{"compound": "tetragonal P42/nmc Hf0.5Zr0.5O2 with Si substituting 6.25% of the cations", "system": "polar-phase (111) in-plane lattice, ε∥ = 0%, this phase in its lowest-energy epitaxial orientation, single quasirandom Hf15Zr15Si2O64 supercell", "method": "HSE06 on r²SCAN+rVV10 geometries", "remark": "the same calculation in r2SCAN+rVV10 missed its lab check; the tetragonal cell is distorted, and is tetragonal only on average", "energy relative to the polar Pca21 film [meV per formula unit]": -18.6}
{"compound": "tetragonal (P42/nmc) Hf0.5Zr0.5O2 with Y on 6.25% of the cation sites and compensating vacancies on 1.56% of the O sites", "system": "clamped to the polar phase's (111) plane at +1% biaxial strain, in its own lowest orientation, one quasi-random Hf15Zr15Y2O63 cell", "method": "DFT (LDA)", "remark": "the same calculation in r2SCAN+rVV10 missed its lab check; the tetragonal cell is distorted, and is tetragonal only on average", "energy relative to the polar Pca21 film [meV per formula unit]": 5.6}
{"compound": "antipolar orthorhombic (Pbca) ZrO2 with Ba on 3.12% of the cation sites and compensating vacancies on 1.56% of the O sites", "system": "clamped to the polar phase's (001) plane at +2% biaxial strain, in its own lowest orientation, one quasi-random Zr31BaO63 cell", "method": "DFT (r2SCAN)", "remark": "not checked against measurements", "energy relative to the polar Pca21 film [meV per formula unit]": -20.7}
{"compound": "t-phase HfO2 (space group P42/nmc)", "system": "on a (111) polar-phase template at -3% epitaxial strain, each phase in its own minimum-energy orientation", "method": "DFT (r2SCAN)", "remark": "the same calculation in r2SCAN+rVV10 missed its lab check; the tetragonal cell is distorted, and is tetragonal only on average", "energy relative to the polar Pca21 film [meV per formula unit]": -24.0}
{"compound": "Ti-alloyed polar Pca2₁ Hf0.5Zr0.5O2 with Ti on 6.25% of cation sites", "system": "polar-phase (111) in-plane lattice, ε∥ = 0%, this phase in its lowest-energy epitaxial orientation, single quasirandom Hf15Zr15Ti2O64 supercell", "method": "DFT-PBEsol", "remark": "not checked against measurements", "energy relative to the polar Pca21 film [meV per formula unit]": 0.0}
{"compound": "ZrO2, o-phase, Pbca, antipolar", "system": "on a (001) polar-phase template at -2% epitaxial strain, each phase in its own minimum-energy orientation", "method": "DFT-PBEsol", "remark": "not checked against measurements", "energy relative to the polar Pca21 film [meV per formula unit]": -39.1}
{"compound": "polar orthorhombic (Pca21) HfO2 with Ca on 3.12% of the cation sites and compensating vacancies on 1.56% of the O sites", "system": "clamped to the polar phase's (001) plane at -2% biaxial strain, in its own lowest orientation, one quasi-random Hf31CaO63 cell", "method": "DFT (r2SCAN)", "remark": "not checked against measurements", "energy relative to the polar Pca21 film [meV per formula unit]": -24.2}
{"compound": "antipolar Pbca-HfO2 with 3.12% O-site vacancies that are not charge-compensated", "system": "Hf32O62 cell, energetically most favorable orientation of this phase when held to the polar phase's (111) plane at -2% equibiaxial strain", "method": "DFT (r2SCAN)", "remark": "not checked against measurements", "energy relative to the polar Pca21 film [meV per formula unit]": -23.3}
{"compound": "non-polar Pbcn phase of HfO2 with 6.25% of the cations replaced by Al and 1.56% of the O sites vacant for charge compensation", "system": "polar-phase (111) in-plane lattice, ε∥ = +1%, this phase in its lowest-energy epitaxial orientation, single quasirandom Hf30Al2O63 supercell", "method": "DFT (r2SCAN)", "remark": "not checked against measurements", "energy relative to the polar Pca21 film [meV per formula unit]": 18.4}
{"compound": "t-phase Hf0.5Zr0.5O2 (space group P42/nmc)", "system": "polar-phase (001) in-plane lattice, ε∥ = +1%, this phase in its lowest-energy epitaxial orientation, single quasirandom Hf16Zr16O64 supercell", "method": "r²SCAN+rVV10", "remark": "this method missed its lab check", "energy relative to the polar Pca21 film [meV per formula unit]": 61.2}
{"compound": "Ca-doped antipolar orthorhombic Pbca Hf0.5Zr0.5O2 with 3.12% Ca on the cation sites and 1.56% charge-compensating O vacancies on the O sites", "system": "polar-phase (001) in-plane lattice, ε∥ = 0%, this phase in its lowest-energy epitaxial orientation, single quasirandom Zr16Hf15CaO63 supercell", "method": "DFT (r2SCAN)", "remark": "not checked against measurements", "energy relative to the polar Pca21 film [meV per formula unit]": -10.1}
{"compound": "Ce-alloyed polar Pca2₁ ZrO2 with Ce on 6.25% of cation sites", "system": "polar-phase (111) in-plane lattice, ε∥ = -1%, this phase in its lowest-energy epitaxial orientation, single quasirandom Zr30Ce2O64 supercell", "method": "DFT (LDA)", "remark": "not checked against measurements", "energy relative to the polar Pca21 film [meV per formula unit]": 0.0}
{"compound": "antipolar orthorhombic Pbca ZrO2 with a titanium cation fraction of 6.25%", "system": "polar-phase (111) in-plane lattice, ε∥ = -3%, this phase in its lowest-energy epitaxial orientation, single quasirandom Zr30Ti2O64 supercell", "method": "HSE06 on r²SCAN+rVV10 geometries", "remark": "not checked against measurements", "energy relative to the polar Pca21 film [meV per formula unit]": -19.8}
{"compound": "polar o-HfO2 with 3.12% of the cations replaced by Ba and 1.56% of the O sites left vacant as compensation", "system": "polar-phase (111) in-plane lattice, ε∥ = +3%, this phase in its lowest-energy epitaxial orientation, single quasirandom Hf31BaO63 supercell", "method": "HSE06 on r²SCAN+rVV10 geometries", "remark": "not checked against measurements", "energy relative to the polar Pca21 film [meV per formula unit]": 0.0}
{"compound": "Hf0.5Zr0.5O2:La (6.25 cat%) in the monoclinic P21/c phase with compensating V_O on 1.56% of sites", "system": "polar-phase (001) in-plane lattice, ε∥ = 0%, this phase in its lowest-energy epitaxial orientation, single quasirandom Hf15Zr15La2O63 supercell", "method": "HSE06 on r²SCAN+rVV10 geometries", "remark": "not checked against measurements", "energy relative to the polar Pca21 film [meV per formula unit]": -27.1}
{"compound": "Mg-doped antipolar orthorhombic Pbca ZrO2 with 3.12% Mg on the cation sites and 1.56% charge-compensating O vacancies on the O sites", "system": "polar-phase (111) in-plane lattice, ε∥ = -3%, this phase in its lowest-energy epitaxial orientation, single quasirandom Zr31MgO63 supercell", "method": "DFT (LDA)", "remark": "not checked against measurements", "energy relative to the polar Pca21 film [meV per formula unit]": -20.0}
{"compound": "Hf0.5Zr0.5O2:Ga (6.25 cat%) in the monoclinic P21/c phase with compensating V_O on 1.56% of sites", "system": "polar-phase (001) in-plane lattice, ε∥ = +1%, this phase in its lowest-energy epitaxial orientation, single quasirandom Hf15Zr15Ga2O63 supercell", "method": "r²SCAN+rVV10", "remark": "not checked against measurements", "energy relative to the polar Pca21 film [meV per formula unit]": -32.7}
{"compound": "antipolar orthorhombic Pbca Hf0.5Zr0.5O2 with a germanium cation fraction of 6.25%", "system": "polar-phase (001) in-plane lattice, ε∥ = -2%, this phase in its lowest-energy epitaxial orientation, single quasirandom Hf15Zr15Ge2O64 supercell", "method": "HSE06 on r²SCAN+rVV10 geometries", "remark": "not checked against measurements", "energy relative to the polar Pca21 film [meV per formula unit]": -3.0}
{"compound": "antipolar orthorhombic Pbca HfO2 with a titanium cation fraction of 6.25%", "system": "polar-phase (111) in-plane lattice, ε∥ = 0%, this phase in its lowest-energy epitaxial orientation, single quasirandom Hf30Ti2O64 supercell", "method": "DFT (LDA)", "remark": "not checked against measurements", "energy relative to the polar Pca21 film [meV per formula unit]": -16.4}
{"compound": "HfO2:Sr (3.12 cat%) in the monoclinic P21/c phase with compensating V_O on 1.56% of sites", "system": "polar-phase (111) in-plane lattice, ε∥ = +2%, this phase in its lowest-energy epitaxial orientation, single quasirandom Hf31SrO63 supercell", "method": "r²SCAN+rVV10", "remark": "not checked against measurements", "energy relative to the polar Pca21 film [meV per formula unit]": -7.1}
{"compound": "Ce-doped monoclinic Hf0.5Zr0.5O2 (P21/c) with 6.25% of cation sites substituted", "system": "polar-phase (111) in-plane lattice, ε∥ = 0%, this phase in its lowest-energy epitaxial orientation, single quasirandom Hf15Zr15Ce2O64 supercell", "method": "HSE06 on r²SCAN+rVV10 geometries", "remark": "not checked against measurements; the monoclinic phase is strongly distorted", "energy relative to the polar Pca21 film [meV per formula unit]": 14.3}
{"compound": "ZrO2:Ca (3.12 cat%) in the monoclinic P21/c phase with compensating V_O on 1.56% of sites", "system": "polar-phase (111) in-plane lattice, ε∥ = +1%, this phase in its lowest-energy epitaxial orientation, single quasirandom Zr31CaO63 supercell", "method": "DFT-PBEsol", "remark": "not checked against measurements", "energy relative to the polar Pca21 film [meV per formula unit]": 18.4}
{"compound": "polar o-ZrO2 with 3.12% of the cations replaced by Sr and 1.56% of the O sites left vacant as compensation", "system": "polar-phase (001) in-plane lattice, ε∥ = -2%, this phase in its lowest-energy epitaxial orientation, single quasirandom Zr31SrO63 supercell", "method": "DFT (r2SCAN)", "remark": "not checked against measurements", "energy relative to the polar Pca21 film [meV per formula unit]": -22.5}
{"compound": "tetragonal (P42/nmc) ZrO2 with Ge on 6.25% of the cation sites", "system": "clamped to the polar phase's (111) plane at -2% biaxial strain, in its own lowest orientation, one quasi-random Zr30Ge2O64 cell", "method": "HSE06 on r²SCAN+rVV10 geometries", "remark": "the same calculation in r2SCAN+rVV10 missed its lab check", "energy relative to the polar Pca21 film [meV per formula unit]": -40.8}
{"compound": "Sc-doped antipolar orthorhombic Pbca Hf0.5Zr0.5O2 with 6.25% Sc on the cation sites and 1.56% charge-compensating O vacancies on the O sites", "system": "polar-phase (111) in-plane lattice, ε∥ = +3%, this phase in its lowest-energy epitaxial orientation, single quasirandom Hf15Zr15Sc2O63 supercell", "method": "DFT-PBEsol", "remark": "not checked against measurements", "energy relative to the polar Pca21 film [meV per formula unit]": 1.4}
{"compound": "tetragonal (P42/nmc) ZrO2:Sc with Sc at a cation-site fraction of 6.25% and compensating V_O at an O-site fraction of 1.56%", "system": "polar-phase (111) in-plane lattice, ε∥ = -2%, this phase in its lowest-energy epitaxial orientation, single quasirandom Zr30Sc2O63 supercell", "method": "DFT (r2SCAN)", "remark": "the same calculation in r2SCAN+rVV10 missed its lab check", "energy relative to the polar Pca21 film [meV per formula unit]": -8.5}
{"compound": "Si:HfO2 in the non-polar Pbcn phase, 6.25% Si on cation sites", "system": "polar-phase (001) in-plane lattice, ε∥ = -2%, this phase in its lowest-energy epitaxial orientation, single quasirandom Hf30Si2O64 supercell", "method": "DFT (r2SCAN)", "remark": "not checked against measurements", "energy relative to the polar Pca21 film [meV per formula unit]": -34.8}
{"compound": "tetragonal (P42/nmc) Hf0.5Zr0.5O2:Gd with Gd at a cation-site fraction of 6.25% and compensating V_O at an O-site fraction of 1.56%", "system": "polar-phase (111) in-plane lattice, ε∥ = -2%, this phase in its lowest-energy epitaxial orientation, single quasirandom Hf15Zr15Gd2O63 supercell", "method": "r²SCAN+rVV10", "remark": "this method missed its lab check; the tetragonal cell is distorted, and is tetragonal only on average", "energy relative to the polar Pca21 film [meV per formula unit]": -5.1}
{"compound": "polar orthorhombic (Pca21) ZrO2 with Al on 6.25% of the cation sites and compensating vacancies on 1.56% of the O sites", "system": "clamped to the polar phase's (111) plane at +2% biaxial strain, in its own lowest orientation, one quasi-random Zr30Al2O63 cell", "method": "DFT (LDA)", "remark": "not checked against measurements; the polar phase is strongly distorted; the best-oriented polar phase is strongly distorted", "energy relative to the polar Pca21 film [meV per formula unit]": 0.0}
{"compound": "Hf0.5Zr0.5O2:Mg (3.12 cat%) in the monoclinic P21/c phase with compensating V_O on 1.56% of sites", "system": "polar-phase (111) in-plane lattice, ε∥ = -2%, this phase in its lowest-energy epitaxial orientation, single quasirandom Zr16Hf15MgO63 supercell", "method": "DFT (r2SCAN)", "remark": "not checked against measurements; the monoclinic phase is strongly distorted", "energy relative to the polar Pca21 film [meV per formula unit]": -4.1}
{"compound": "Ce-doped monoclinic HfO2 (P21/c) with 6.25% of cation sites substituted", "system": "polar-phase (111) in-plane lattice, ε∥ = 0%, this phase in its lowest-energy epitaxial orientation, single quasirandom Hf30Ce2O64 supercell", "method": "DFT (r2SCAN)", "remark": "not checked against measurements; the monoclinic phase is strongly distorted", "energy relative to the polar Pca21 film [meV per formula unit]": 24.2}
{"compound": "Al-doped antipolar orthorhombic Pbca Hf0.5Zr0.5O2 with 6.25% Al on the cation sites and 1.56% charge-compensating O vacancies on the O sites", "system": "polar-phase (111) in-plane lattice, ε∥ = 0%, this phase in its lowest-energy epitaxial orientation, single quasirandom Hf15Zr15Al2O63 supercell", "method": "DFT (LDA)", "remark": "not checked against measurements", "energy relative to the polar Pca21 film [meV per formula unit]": -2.8}